Computed values

compound	symmetry	system	method	remark	result
NiVO4	C2/m	-	r2SCAN+U	-	wavenumber shift per unit pressure of the highest-lying mode 0.6 cm-1/GPa; mode Grüneisen parameter of the highest-frequency phonon 0.08; K0 117 GPa
AgNbO(SeO3)2	Cmcm	electrons	r2SCAN + spin-orbit coupling	-	thermopower S with 1e+18 carriers/cm³ at 600 K -739 uV/K; thermopower S with 1e+19 carriers/cm³ at 600 K -540 uV/K; thermopower S with 1e+20 carriers/cm³ at 600 K -343 uV/K; thermopower S with 1e+21 carriers/cm³ at 600 K -156 uV/K
Zr5ZnSb3	P6_3/mcm	-	r²SCAN	-	combined compliance S11 + S12 (0 K) 3.66 1/TPa; elastic compliance constant s13 at T = 0 K -0.91 1/TPa; elastic compliance constant s33 at T = 0 K 4.67 1/TPa
Cu3VSeS3	R3m	-	r²SCAN	-	root-mean-square displacement of Cu along one axis at 298 K 0.112 angstrom; root-mean-square displacement of V along one axis at 298 K 0.078 angstrom; root-mean-square displacement of Se along one axis at 298 K 0.096 angstrom; root-mean-square displacement of S along one axis at 298 K 0.096 angstrom
Tl2Hg3S4	C2/c	at 300 K	r2SCAN+rVV10	-	phonon thermal conductivity along the a axis 0.53 W/m·K; phonon thermal conductivity along b 0.61 W/m·K; lattice thermal conductivity along the c axis 0.45 W/m·K
BaSrMgBi2	Cmc2_1	-	r2SCAN+rVV10	-	upper limit on the depth of the polar energy well 41.7 meV/atom; total-energy difference E(nonpolar reference) − E(polar) 41.7 meV/atom
IrB2	Pmmn	-	r²SCAN	has imaginary modes	frequency of the most unstable phonon mode -54 cm^-1; maximum phonon wavenumber 827 cm^-1
CuCdAlTe3	Cm	-	r2SCAN and r2SCAN+rVV10	signs depend on the cell's orientation	Pockels coefficient r62 2.09 pm/V; Pockels coefficient r23 -1.78 pm/V; Pockels coefficient r51 0.53 pm/V; Pockels coefficient r13 0.26 pm/V
BaSr8As6	R-3	-	r2SCAN+rVV10	has imaginary modes; without LO-TO splitting	highest-frequency Γ mode without LO–TO splitting 166 cm^-1
double perovskite La2MgGeO6	-	temperature: 300 K	r²SCAN	-	κL along a in a single 100 nm grain 2.3 W/m·K; lattice thermal conductivity along the b axis within a single 100 nm grain 2.3 W/m·K; lattice thermal conductivity along the c axis within a single 100 nm grain 3.1 W/m·K
CsCa(NO2)3	R3	hole-type charge carriers	HSE06 + spin-orbit coupling	The holes are so heavy that they may hop rather than move in bands, which the calculation assumes	thermopower S with 1e+18 carriers/cm³ at 600 K 831 uV/K; thermopower S with 1e+19 carriers/cm³ at 600 K 633 uV/K; thermopower S with 1e+20 carriers/cm³ at 600 K 434 uV/K; thermopower S with 1e+21 carriers/cm³ at 600 K 235 uV/K
Nb2MoSn	P4_2/mmc	-	r²SCAN	-	λep 0.61; share of the total EPC constant due to the three lowest-frequency phonon branches 14 %; superconducting critical temperature Tc 3.4 K; anisotropic Tc 4.1 K; Tc (McMillan) 3.8 K; Tc^AD 3.9 K